Calculated properties

## barium strontium zirconium oxide Ba2SrZr3O9 (P4/mmm, #123)
PBEsol+U results
mean electron effective mass: 0.50 m_e

## BST50 (BaSrTi2O6) (Pm, #6)
rVV10 results
mean electron effective mass: 0.65 m_e

## barium hafnium lead oxide Ba2HfPbO6 (P4/mmm, #123), under uniaxial strain of +1.2% in the [001] direction
r2SCAN results
mean electron effective mass: 0.20 m_e

## zinc-blende CdTe (F-43m), at 4 GPa
PBE results
mean electron effective mass: 0.07 m_e
experimental value: CdTe (F-43m) at ambient pressure: electron mass = 0.11 m_e (298 K)

## Ti4N4SO (Cm, #8), shear strain of +1.12% between the [001] and [010] directions
PBEsol results
mean electron effective mass: 1.01 m_e

## W2MoO9 (P-3m1), -0.8% uniaxial strain along [0001]
PBEsol results
remark: doubtful: the gap is so narrow that the bands may be inverted
mean electron effective mass: 0.22 m_e

## calcium titanium tin oxide Ca2TiSnO6 (P4/mmm, #123)
PBE results
mean electron effective mass: 0.65 m_e

## B3N2P (Imm2, #44)
r2SCAN results
mean electron effective mass: 0.33 m_e

## cadmium indium aluminum oxide Cd2InAl3O8 (Cm, #8)
r2SCAN results
mean electron effective mass: 0.31 m_e

## ordered W0.25Mo0.75S2 (Pmm2, #25)
PBE+D3(BJ) results
remark: doubtful
mean electron effective mass: 0.67 m_e

## Ge3Si3N8 (R-3m), +1.5% biaxial strain in the (0001) plane
PBE+D3(BJ) results
mean electron effective mass: 0.32 m_e

## MnO2 (P42nm)
PBE results
mean electron effective mass: 1.35 m_e

## barium strontium hafnium oxide BaSrHf2O6 (P4/mmm, #123)
PBEsol results
mean electron effective mass: 0.46 m_e

## Rb2CaH4 (I4/mmm)
WC results
mean electron effective mass: 0.71 m_e

## LuScSi2O7 (C2), +1.6% biaxial strain in the (010) plane, other dimensions held
PBEsol results
remark: doubtful: the differences between the cells may be largely numerical noise or rounding
mean electron effective mass: 2.25 m_e

## Zr3Hf3N8 (Imm2)
PBE results
mean electron effective mass: 0.26 m_e

## lead zirconium tin oxide Pb2ZrSnO6 (Fm-3m, #225)
PBE results
mean electron effective mass: 0.29 m_e

## PbSiP2 (P3m1, #156)
PBEsol results
remark: doubtful: the gap is so narrow that the bands may be inverted
mean electron effective mass: 0.34 m_e

## magnesium cadmium zinc selenide MgCdZn2Se4 (Amm2, #38)
PBEsol results
mean electron effective mass: 0.12 m_e

## rock-salt calcium sulfide
r2SCAN results
mean electron effective mass: 0.42 m_e

## Y2ZrN2S2 (P-6m2)
revPBE results
mean electron effective mass: 0.69 m_e

## GeSi2N4 (P21/m), -1.6% biaxial strain in the (001) plane
PBE+D3 results
remark: doubtful
mean electron effective mass: 0.56 m_e

## K3Cl2I (P-6m2), at 2 GPa
LDA results
mean electron effective mass: 0.40 m_e

## Sr6GaAs5 (P63/mcm)
PBEsol results
mean electron effective mass: 0.24 m_e